Q: What does harmonic transition-state theory on r2SCAN+rVV10//rev-vdW-DF2 give for the reaction Ti(N(CH3)2)3(Cp)* → Ti(cyclo[CCHCHCHCH])(N(CH3)2)3* + H* on Si-terminated C54-TiSi2(111) (remark: the same calculation in rev-vdW-DF2 missed its lab check on barriers; the surface itself rearranges)?
A: The log10 of the backward rate constant in s⁻¹ (300 °C, per site at unit coverages) is 4.1.

Q: What does HSE06 on r2SCAN geometries give for an O atom (bonded to 1 In and 2 Ga; 3.83 Å from the defect) at interstitial H (charge +1; as a hydroxyl; nearest metals Zn at 2.4 Å, In at 2.6 Å, Zn at 2.8 Å, Ga at 3.2 Å and Ga at 3.4 Å) in amorphous 3:2:1 indium-gallium-zinc oxide (remark: such values missed their lab check; a learned potential made the glass; the sign means little, as η is near 1)?
A: The quadrupole coupling C_Q of ¹⁷O is 4.33 MHz.

Task: estimate the G0W0@ωB97X-D3(BJ)//ωB97X-D3(BJ) result for gaseous GaBr2I (name: dibromoiodogallium) (remark: not checked against measurements).
Answer: binding energy of occupied level 2 (counted from the highest, with levels of like energy grouped) 11.1 eV, binding energy of occupied level 3 (counted from the highest, with levels of like energy grouped) 11.8 eV, binding energy of occupied level 4 (counted from the highest, with levels of like energy grouped) 12.4 eV, binding energy of occupied level 5 (counted from the highest, with levels of like energy grouped) 12.7 eV, binding energy of occupied level 6 (counted from the highest, with levels of like energy grouped) 15.4 eV and binding energy of occupied level 7 (counted from the highest, with levels of like energy grouped) 21.7 eV

Q: What does CCSD(T)//ωB97X-D3(BJ) give for the gas-phase insertion CoCl2 + SiF2 → Co(SiClF2)Cl (remark: the same calculation in ωB97M-V missed its lab check on activation energies; its basis overbinds saddles with such heavy atoms, so the barrier is probably too low)?
A: The transition-state enthalpy at 298 K (relative to the separated reactants, quartet path, step 2 of 2) is -78.9 kJ/mol.

Task: estimate the PBEsol ΔSCF on r2SCAN+rVV10 geometries result for a Cl atom (bonded to 3 Ir of the surface; one of 2 alike) of the adsorbed product of the step WCl4* → WCl3* + Cl* (earlier: WCl5 dissociates at its bond to Cl) on adsorbate-free Ir(111) (surface coverage 0.98 nm⁻²) (remark: not checked against measurements; the product may have lower forms).
Answer: core-level Cl 2p3/2 binding-energy shift (relative to Cl bonded to H in gaseous HCl, after adding the adsorbate-free surface's work function) -3.00 eV

Task: estimate the r2SCAN+rVV10//rev-vdW-DF2 result for the reaction SiHC(CH3)(NCH3)2* → Me-amd* + SiH* on Ni(111) (Me-amd: N,N'-dimethylacetamidinate) (remark: the same calculation in rev-vdW-DF2 missed its lab check).
Answer: activation barrier from the adsorbed reactant 0.04 eV

Q: What does LAK on r2SCAN geometries give for a Ga atom (bonded to 5 O; 2.76 Å from the defect) at an O vacancy with one H 2.7 Å away (charge -1; as H on metal; the missing O was bonded to 1 In and 2 Ga; the metals nearest to the vacant site are Ga at 0.8 Å, In at 2.3 Å, Ga at 2.8 Å, Ga at 3.2 Å and Ga at 3.5 Å) in amorphous In-Ga mixed oxide with a molar In-to-Ga ratio of 1:2 (remark: such values missed their lab check; a learned potential made the glass; metals trap two of the electrons, and in HSE06 such forms are almost never as stable as charge +1)?
A: The quadrupole coupling C_Q of ⁷¹Ga is -24.1 MHz.

Task: estimate the DFT (r2SCAN) result for SiO<sub>2</sub> (P4<sub>2</sub>/mnm) (rutile-type, tension parallel to [001] (other stress components fully relaxed)) (remark: past the first instability in r2SCAN).
Answer: transverse strain (perpendicular to the load and to [100], at 32.5% tensile strain) -5.7 %

Task: estimate the rev-vdW-DF2 result for the reaction ZrI4* + Al* → ZrI3* + AlI* on Al-terminated D023-ZrAl3(110) (remark: this method missed its lab check; the saddle is only one stage's, and another may be higher; DFT didn't follow the whole path).
Answer: activation barrier from the separately adsorbed reactants 0.65 eV

Q: What does rev-vdW-DF2 give for adsorbed N(CH<sub>3</sub>)<sub>2</sub> on CoSi(100) (mixed Co/Si termination, 12.8 Si/nm² preadsorbed) (surface cell area 1.17 nm²)?
A: The shortest bond from adsorbate N to surface Si is 1.93 Å, the C-H bond length within the adsorbate is 1.10 Å and the longest C-N bond length within the adsorbate is 1.49 Å.

Q: What does ωB97X-D3(BJ) give for the transition state for the gas-phase protolysis reaction AlH(CH<sub>3</sub>)I + HI → AlHI<sub>2</sub> + CH<sub>4</sub> (singlet reaction channel)?
A: The H-C distance (forming bond) is 1.69 Å and the H-C Mayer bond order (forming bond) is 0.17.

Q: What does r2SCAN on r2SCAN+rVV10 geometries give for a surface O atom (bonded to H and Hf, and to Ti of the adsorbate; 2.0 Å below the adsorbate-free surface's top heavy atom; one of 2 alike) beside intact adsorbed TiF4 on amorphous HfO<sub>2</sub> surface with OH at an areal density of 6.7 nm⁻² (surface coverage 0.84 nm⁻²) (remark: one small patch, and a learned potential made the glass; partly dissociated, with a bond stretched by over 18%; a bond of the surface opens)?
A: The Bader charge of O (ground state) is -1.28 e, the Bader charge of O (with the core hole, counting its charge) is -0.84 e and the range of the initial-state O 1s shifts over the like atoms (highest less lowest) is 0.26 eV.

Q: What does B3LYP-D4/C-PCM give for SiGe cluster SiH<sub>2</sub>(GeH<sub>3</sub>)-GeH<sub>3</sub>, first transition state of aqueous Si-Ge bond oxidation by HO<sub>2</sub>⁻ (6 further explicit waters, etchant at 1 mol/L, multistep oxidation; at this point: Si-O forms)?
A: The Si-Ge distance (bond to the leaving group) is 2.384 Å, the magnitude of the imaginary frequency is 67 cm-1, the Si-O distance (forming bond) is 2.371 Å and the angle between the forming bond and the bond to the leaving group is 81 degrees.

Task: estimate the r2SCAN ΔSCF on r2SCAN+rVV10 geometries result for an N atom (in C6H17HfN2O; bonded to 2 C and Hf, and to Ga of the surface) of the adsorbed product of the step O-Hf(NEtMe)3* + H2O → O-Hf(NEtMe)2(OH)* + HNEtMe (earlier: Hf(NEtMe)4 binds at O-H and loses NEtMe as HNEtMe) on amorphous InGaZnO<sub>4</sub> surface with OH at an areal density of 6.9 nm⁻² (surface coverage 0.86 nm⁻²) (remark: not checked against measurements; one small patch, and a learned potential made the glass; the surface is metastable, as it has a lower form; the product may have lower forms).
Answer: core-level N 1s binding-energy shift (relative to N bonded to 2 C and Hf in gaseous Hf(NEtMe)4) 0.14 eV, initial-state part of the N 1s shift (relative to N bonded to 2 C and Hf in gaseous Hf(NEtMe)4) 0.96 eV and final-state (screening) part of the N 1s shift (relative to N bonded to 2 C and Hf in gaseous Hf(NEtMe)4) -0.82 eV

Task: estimate the HISS result for F at an interstitial site next to a Si antisite on the C site in 4H-SiC (at the h site of C, total magnetic moment 1 μ_B for q = 0 and 0 μ_B for q = -1) (remark: one charge is never the lowest (negative U); such values missed their lab check).
Answer: vertical emission energy if radiative (electron capture at charge 0) 1.47 eV, vertical photoionization energy (electron release from charge -1) 2.92 eV, vertical emission energy if radiative (hole capture at charge -1) 0.76 eV and vertical photoionization energy (hole release from charge 0) 2.21 eV

Task: estimate the LAK result for Cl doping on the O site in an amorphous HfO<sub>2</sub> capacitor stack with Ru(0001) electrodes on both sides (3-fold Hf-coordinated site in a-HfO<sub>2</sub>, 8.6 Å from the electrode's outermost plane at interface 1, 10.5×10¹³ cm⁻²) (remark: one site in one model; the charge is unsure).
Answer: charge state at the electrode's Fermi level 1 e

Task: estimate the PBEsol on r2SCAN+rVV10 geometries result for Si in place of Hf paired with a vacancy of O at the 180° domain wall on (100) in polar orthorhombic (Pca21) HfO2 (with the tetragonal pattern reversed and the polar layers in register, charge 0, defect at (0, 0, 0) and (0.25, -0.25, 0.25) of the non-polar parent's cell, 3-fold O site, one defect per 51 Å² of wall) (remark: not checked against measurements; the defect partly reverses its neighbours).
Answer: size of its energy difference between the two domains 0.023 eV

Task: estimate the ωB97M-V/C-PCM//B3LYP-D4 with no outer waters result for the aqueous-phase conversion of [V(H<sub>2</sub>O)<sub>6</sub>]³⁺ to [V(C<sub>5</sub>H<sub>7</sub>O<sub>2</sub>)(H<sub>2</sub>O)<sub>4</sub>]²⁺ by uptake of C<sub>5</sub>H<sub>7</sub>O<sub>2</sub>⁻ and loss of 2 H<sub>2</sub>O (ligand, in any protonation state: acetylacetonate) (remark: the same calculation in ωB97M-V/SMD missed its lab check).
Answer: log10 of the binding constant at 25 °C 35.8

Task: estimate the HSE06 on r2SCAN geometries result for an O atom (of a hydroxyl; neighbours Ga at 1.88 Å (which has 4 O), Ga at 1.93 Å (5 O); H at 0.973 Å; 0.97 Å from the defect) at interstitial H (charge +1; as a hydroxyl; nearest metals Ga at 2.5 Å, Ga at 2.6 Å, Ga at 2.7 Å, Zn at 2.9 Å and Ga at 2.9 Å) in amorphous Ga-Zn mixed oxide with a molar Ga-to-Zn ratio of 2:1 (remark: such values missed their lab check; a learned potential made the glass; includes a lasting rearrangement of the glass; the sign means little, as η is near 1).
Answer: quadrupole coupling C_Q of ¹⁷O 7.53 MHz and field-gradient asymmetry η 0.80

Q: What does ωB97M-V/SMD//B3LYP-D4 give for Ge–Si bond cleavage in GeH(SiH<sub>3</sub>)<sub>2</sub>-SiH<sub>3</sub> (SiGe cluster model) by OH⁻ and N(CH<sub>3</sub>)<sub>4</sub>⁺ in aqueous solution (direct reaction with 1 M pre-associated etchant without forming an adduct, 3 extra explicit solvent waters) (remark: this method missed its lab check)?
A: The Gibbs energy of the reactant complex relative to the separated reactants (25 °C) is 27.4 kJ/mol, the Gibbs energy of the first transition state relative to the separated reactants (Ge-O forms, Ge-Si breaks and H transfer, 25 °C) is 108.5 kJ/mol, the Gibbs energy of the intermediate relative to the separated reactants (with the bond broken and a new group on the center, 25 °C) is 107.3 kJ/mol, the Gibbs energy of the second transition state relative to the separated reactants (H transfer, 25 °C) is 119.3 kJ/mol and the Gibbs energy of the product complex relative to the separated reactants (25 °C) is 29.4 kJ/mol.

Task: estimate the DFT (r2SCAN) result for In-substituted Si<sub>3</sub>Ge (P-4m2, 0.521% of Si atoms replaced, dopant density 1.9×10²⁰ cm⁻³) (ordered alloy, periodic neutral dopants, site beside 2 Si and 2 Ge, undoped r2SCAN lattice, site symmetry mm2) (remark: not checked against measurements; another form is close in energy, and other methods may prefer it).
Answer: mean nearest-neighbor distance of In 2.538 Å, shortest nearest-neighbor distance of In 2.522 Å, longest nearest-neighbor distance of In 2.554 Å, displacement of In from the lattice site 0.02 Å, mean nearest-neighbor distance of the replaced atom in the undoped host 2.379 Å and mean linear lattice strain if the cell were freed 0.073 %

Q: What does DLPNO-CCSD(T)/CBS//B3LYP-D4 plus ωB97M-V/SMD solvation give for the aqueous cleavage of the Si-H bond of SiH(OH)2-H by HF (3 further explicit waters, etchant at 1 mol/L, associative path) (remark: this method missed its lab check; the change with temperature is unreliable)?
A: The log10 of the Eyring rate per bond in s⁻¹ (80 °C, 1 mol/L of etchant) is 0.7.

Q: What does LAK on r2SCAN geometries give for a Zn atom (bonded to 4 O; to 5 O without the defect; 2.41 Å from the defect) at an O vacancy (charge +2; the missing O was bonded to 1 Ga and 2 Zn; nearest metals Zn at 2.3 Å, Zn at 2.4 Å, Ga at 2.5 Å, Zn at 2.9 Å and Ga at 3.0 Å) in amorphous 1:3:6 indium-gallium-zinc oxide (remark: such values missed their lab check; a learned potential made the glass)?
A: The quadrupole coupling C_Q of ⁶⁷Zn is 35.1 MHz.

Q: What does binary-encounter-Bethe (BEB) theory on G0W0 levels//ωB97X-D3(BJ) give for gaseous C3H8 (name: propane) (remark: not checked against measurements)?
A: The total electron-impact ionization cross section at 15 eV is 0.787 Å², the total electron-impact ionization cross section at 20 eV is 2.91 Å², the total electron-impact ionization cross section at 30 eV is 6.10 Å², the total electron-impact ionization cross section at 50 eV is 8.67 Å², the total electron-impact ionization cross section at 70 eV is 9.19 Å² and the total electron-impact ionization cross section at 100 eV is 8.91 Å².

Task: estimate the hybrid DFT (HSE06) result for O on N's site with added H near the interface of Si3N4 on the polar faces of GaN (N-face GaN(000-1)/Si<sub>3</sub>N<sub>4</sub>, interface no. 2, 6.0 Å on the GaN side) (remark: one site in one model; not checked against measurements).
Answer: binding energy (positive if bound) relative to interstitial H 4.9 Å into the GaN (Fermi level at the VBM of GaN) -0.33 eV, binding energy (positive if bound) relative to interstitial H 4.9 Å into the GaN (Fermi level at mid-gap of GaN) -0.33 eV and binding energy (positive if bound) relative to interstitial H 4.9 Å into the GaN (Fermi level at the CBM of GaN) 0.83 eV

Q: What does DFT (r2SCAN) give for a substitutional N impurity at the O site next to a substitutional Ag impurity at the Zn site in zinc oxide (ZnO) (lowest-energy structure taken separately for each charge) (remark: its two charges lie on unlike sites or axes; one charge would lose its carrier to a band; not checked against measurements)?
A: The transition level above valence band (+2/0) is -0.18 eV, the pressure coefficient of the transition level's height above the valence band (+2/0) is -49 meV/GPa and the pressure coefficient of the transition level's depth below the conduction band (+2/0) is 60 meV/GPa.

Q: What does LAK on r2SCAN geometries give for Se-doped AlSb (F-43m, 6.25% of Sb sites substituted, 1.1×10²¹ cm⁻³) (neutral dopants in a periodic supercell, lattice constants fixed at the undoped r2SCAN+rVV10 values, without SOC) (remark: the same calculation in HSE06 missed its lab check; the mass is rough, as the band is strongly mixed; the sampled k-points may miss some valleys)?
A: The optical effective mass of the electrons is 0.452 m_e and the unscreened plasma energy is 1.81 eV.

Task: estimate the harmonic transition-state theory on optB88-vdW//rev-vdW-DF2 result for Si<sub>3</sub>H<sub>8</sub>(ads) → SiH<sub>3</sub>SiHSiH<sub>3</sub>(ads) + H(ads) on iPr-amd-precovered (1.3 nm⁻²) Ni/Si-terminated NiSi(111) (1.54 nm² cell, iPr-amd: N,N'-diisopropylacetamidinate) (remark: the same calculation in rev-vdW-DF2 missed its lab check on clean surfaces' barriers; an adsorbed state may be short-lived; a lower path, on which other bonds change too, may exist).
Answer: log10 of the backward rate constant in s⁻¹ (300 °C, per site at unit coverages) -1.0

Task: estimate the HSE06 on r2SCAN+rVV10 geometries result for zinc blende AlN co-doped with 4.17% B and 4.17% La on the cation sites (fully relaxed Al<sub>44</sub>B<sub>2</sub>La<sub>2</sub>N<sub>48</sub> supercell, one special quasi-random structure) (remark: this method missed its lab check).
Answer: calculated band gap (counting any defect levels) 3.92 eV

Task: estimate the DFT (r2SCAN) result for a free-standing (010) slab, 3.96 nm thick, of zirconium silicide (ZrSi<sub>2</sub>) (Cmcm) (26 atomic planes, Si termination top and bottom, bulk-truncated d<sub>12</sub>(Si–Zr) = 2.14 Å, 300 K, I ∥ [001]) (remark: not checked against measurements).
Answer: ballistic conductance per width (Fermi level shifted by -0.2 eV) 19.2 G₀/nm, ballistic conductance per width (Fermi level shifted by -0.1 eV) 19.3 G₀/nm, ballistic conductance per width (Fermi level shifted by +0.1 eV) 20.1 G₀/nm and ballistic conductance per width (Fermi level shifted by +0.2 eV) 20.9 G₀/nm

Q: What does r2SCAN with HSE06 band edges + a polaron self-interaction correction give for Bi on Zn's site in zinc-blende ZnSe (F-43m) (remark: such peaks were too low in GaN)?
A: The emission peak if radiative (hole capture at charge 0) is 1.35 eV.

Q: What does LAK on r2SCAN geometries give for Zn<sub>2</sub>SnO<sub>4</sub> (P<sub>4122</sub>) with Mo at 3.1×10²¹ cm⁻³ on 12.5% of Zn sites (periodically repeated neutral dopants, site with 6 O neighbors, r2SCAN lattice constants of the pristine host, no SOC) (remark: not checked against measurements; the valence band edge is ill-defined)?
A: The calculated mean energy of the majority-spin impurity band in the gap (above the valence band edge) is 1.68 eV, the calculated bottom of the majority-spin impurity band in the gap (above the valence band edge) is 1.29 eV, the calculated top of the majority-spin impurity band in the gap (above the valence band edge) is 1.89 eV, the filling of the majority-spin impurity band in the gap is 100 %, the share on Mo of the majority-spin impurity band in the gap is 78 % and the share on Mo's neighbors of the majority-spin impurity band in the gap is 14 %.